Simulation summary

crystal  case  theory  remark  result
monoclinic ZrO2  pair made of a tantalum-for-zirconium substitution and a silicon-for-zirconium substitution  DFT-HSE06  some electrons of Si_Zr–Ta_Zr(-2) may be the host's own; some electrons of Si_Zr(-2) may be the host's own  pair binding energy (Si_Zr′′ + Ta_Zr× -> (Si_Zr–Ta_Zr)′′, positive = bound) 0.11 eV
polar orthorhombic HfO2  hydrogen diffusing interstitially, q=+1  RPA+ on r2SCAN's orbitals  this method missed its lab check  E_mig for diffusion along [0 0 1] 0.93 eV